Calculated properties

We ran r2SCAN on Ti13Ge2O30 (Pmmm) and found that its heat of formation is -3.1 eV/atom.
When orthorhombic ZnNdCsTe$_3$ (Cmcm) is calculated with r2SCAN, the heat of formation is -1.3 eV/atom.